Ta2MoCO2 (Pm) (on the lattice of Ta2MoCN2) was studied in r2SCAN+D3(BJ), where its calculated band gap equals 0.0 eV.
monoclinic HfTaPd10 (C2/m) was studied in optB86b-vdW, where its mean density of states in a window of roughly ±0.4 eV centred on E_F equals 0.529 states/eV per atom.